CaFe3O4 (R-3c) by PBE+U => mean atomic volume 12.2 Å³ per atom
NbMoTe4 (R3m), at 1.5 GPa by LAK => electronic density of states near the Fermi level (within about 0.2 eV) 0.462 states/eV per atom
InAg₂Sb (P4/mmm) by DFT (LDA) => mean atomic volume 22.2 Å³ per atom
ordered NbPtS₃.₅Te₀.₅ (Pm) by rVV10 => computed minimum direct band gap 0.372 eV
NaMnSi₂O₆ (C2/c), FM ordering by DFT-PBEsol => net magnetization 0.40 Bohr magnetons per atom
HfPt₆Ag (Amm2) by MACE-MPA-0 (machine-learned potential) => Voigt–Reuss–Hill shear modulus 72.98 GPa, Young's modulus (Voigt–Reuss–Hill average) 195.3 GPa, highest zone-center phonon frequency of the computed cell 175.1 cm-1, energy relative to the P4/mmm ordering 0.879 meV per atom, ν_VRH 0.338, longitudinal wave velocity of the polycrystalline aggregate 4.006 km s⁻¹
Ta₂Ag (Fmmm) by vdW-DF-cx => electronic density of states near the Fermi level (within about 0.2 eV) 0.668 states/eV per atom, Fermi velocity averaged over the Fermi surface 4.578 10⁵ m/s
PbCd₃S₄ (Pm) by hybrid DFT (HSE06) => mean atomic volume 27.6 Å³ per atom
Fe₅SbAs₃ (Imm2), applied [001]–[100] shear of +6.75% by hybrid DFT (HSE06) => net magnetization 1.39 Bohr magnetons per atom
Ga₅N₄Sb (R3m) by MS-B86bl => electronic density of states near the Fermi level (within about 0.2 eV) 0.133 states/eV per atom
Li₃MgO (Pm3̄m) by HSEsol+SOC => computed E_gap 0.00 eV
Ta₇Mo (C2/m) by PET-OMat-S (machine-learned potential) (remark: without LO-TO splitting) => highest Γ-point phonon frequency 192 cm-1
BaPt₂P (I4₁/amd) by r2SCAN+SOC => electronic density of states near the Fermi level (within about 0.2 eV) 0.329 states/eV per atom
ordered In₀.₂₅Ga₀.₇₅S (R3m), at 2 GPa by rev-vdW-DF2 => hole eff. mass (directional harmonic avg.) 0.298 mₑ
V₅Se₂S₂ (C2/m) by HSE12s => computed E_gap 0.00 eV
Hf₃Ti₃CN₂ (P31m) by r2SCAN+D3(BJ)-ATM => electronic density of states near the Fermi level (within about 0.2 eV) 0.906 states/eV per atom